| Crystal | Symmetry | System | Theory | Calculated VBM–CBM gap [eV] |
|---|---|---|---|---|
| GaAl₅P₆ | P4̄m2, tetragonal | under 4 GPa pressure | HSE06 | 2.2 |
| ZrAuAg2 | I4/mmm | - | optB88-vdW | 0.0 |
| WC-type HfS | P-6m2 | +2.4% biaxial strain in the (11-20) plane, other dimensions held | r²SCAN | 0.0 |
| PbSn | Pmna, orthorhombic | - | vdW-DF-cx | 0.0 |
| GaBP2 | P-4m2 | - | LC-ωPBE | 5.5 |
| SrCa3Au4As4 | C2/m | - | PBEsol+D3(BJ) | 0.0 |
| ScAlPAs | P3m1, trigonal | - | M06-2X | 4.2 |
| SrC2 | C2/m | on the lattice of CaC2 | GGA-PBEsol | 1.6 |